Calculated properties

- NdBi2O4I (space group P4/mmm, #123): r²SCAN ΔEf -2.0 eV/atom
- Ce2(CN2)NCl (space group Cmmm): r²SCAN ΔEf -1.6 eV/atom
- calcium vanadium oxide CaV4O10 (space group Pmm2, #25): r²SCAN+U ΔEf -2.6 eV/atom
- tetragonal thallium indium selenide (space group I4/mcm, #140): r²SCAN+rVV10 ΔEf -0.7 eV/atom
- BaYInO4 (space group P21/c): r²SCAN ΔEf -2.9 eV/atom
- MgFeSi2O6 (space group C2/c): r²SCAN+U ΔEf -2.8 eV/atom [observed: MgFeSi2O6 (hypersthene, Pbca): formation enthalpy = -658.6 kcal/mol]
- Y2Cl3 (space group C2/m): r²SCAN+rVV10 ΔEf -2.2 eV/atom
- CaFeAsF (space group P4/nmm): r²SCAN ΔEf -2.0 eV/atom
- scandium sesquiselenide (space group R-3, #148): r²SCAN ΔEf -2.0 eV/atom
- barium aluminum sulfide (space group Cccm, #66): r²SCAN+rVV10 ΔEf -1.7 eV/atom
- TiP2O6F2 (space group P-3m1, #164): r²SCAN+rVV10 ΔEf -2.8 eV/atom
- KCa4(BO3)3 (space group Ama2): r²SCAN ΔEf -3.0 eV/atom
- NdRuAsO (space group P4/nmm): r²SCAN ΔEf -2.0 eV/atom
- tungsten molybdenum selenide WMo2Se6 (space group P-6m2, #187): r²SCAN+rVV10 ΔEf -0.7 eV/atom
- Na4OBr2 (space group I4/mmm, #139): r²SCAN ΔEf -1.6 eV/atom
- niobium indium carbide MAX phase (space group P63/mmc, #194): r²SCAN ΔEf -0.5 eV/atom
- CuIn2AsS2 (space group I-4m2, #119): r²SCAN ΔEf -0.5 eV/atom
- calcium copper platinum oxide Ca7CuPt2O12 (space group C2, #5): r²SCAN ΔEf -2.3 eV/atom
- Zn2MnPd2O8 (space group C2/m): r²SCAN ΔEf -1.2 eV/atom
- azane (space group P213, #198): r²SCAN+rVV10 ΔEf -0.4 eV/atom
- Cu2Ge3O8 (space group C2/m, #12): r²SCAN ΔEf -1.4 eV/atom
- cadmium platinum oxide CdPt3O6 (space group Cmmm, #65): r²SCAN ΔEf -0.8 eV/atom
- indium aluminum oxide InAlO2 (space group R-3m, #166): r²SCAN ΔEf -2.4 eV/atom
- strontium chromium fluoride SrCrF4 (space group I4/mcm, #140): r²SCAN+U ΔEf -3.5 eV/atom